Calculated properties

DD-PBE0 on HSE06 geometries predicts that a defect pair of an interstitial Na atom and a B dopant on a Si site in low quartz (SiO$_{2}$) (charge +1, spin 1/2, about C1 symmetry, nucleus: Na with 6 O at 2.20 to 2.62 Å, part of the defect, 2.26 Å from the atom with the most spin) (remark: not fully relaxed) has a ²³Na quadrupolar coupling constant C$_{Q}$ of -4.24 MHz and a net spin within the atom's Voronoi cell of -0.001 electrons.